amorphous titanium tungsten tantalum niobium oxide (W/(Ti+W+Ta+Nb) = 0.27, Ta/(Ti+W+Ta+Nb) = 0.24, Nb/(Ti+W+Ta+Nb) = 0.14) was studied in r²SCAN+rVV10 (remark: a learned potential made the glass), where its ρ equals 5.374 g cm⁻³, its elastic modulus equals 66.0 GPa, its average cation coordination equals 5.34, its average nearest-neighbor bond length equals 1.903 Å and its E_form equals -2.82 eV atom⁻¹.
Within a learned potential, amorphous LaSiTiON (19.5 at.% La, 19.1 at.% Si, 2 at.% Ti, 35.7 at.% O and 23.8 at.% N) is found to have a ρ of 4.838 g cm⁻³, a number density of 68.72 atoms/nm³ and a mean coordination of the cations of 5.532.
Within r²SCAN+rVV10, amorphous Si75Al19Ca6 oxynitride with 65% N (remark: a learned potential made the glass) is found to have a ρ of 2.957 g cm⁻³, an elastic modulus of 185 GPa, an average cation coordination of 4.21, an average nearest-neighbor bond length of 1.814 Å and an E_form of -1.74 eV atom⁻¹.
Within r²SCAN, amorphous Fe57B27Co16 (remark: a learned potential made the glass) is found to have a ρ of 7.410 g cm⁻³, an average coordination number of 12.1, an average nearest-neighbor bond length of 2.414 Å and an E_form of -0.0180 eV atom⁻¹.